Computed values

PBE+D3(BJ) predicts that Td-tungsten(IV) telluride has an enthalpy of formation of -0.08 eV atom⁻¹. In experiments on it, the formation enthalpy is -38 kJ/mol (single crystal, 298.15 K, fluorine combustion calorimetry).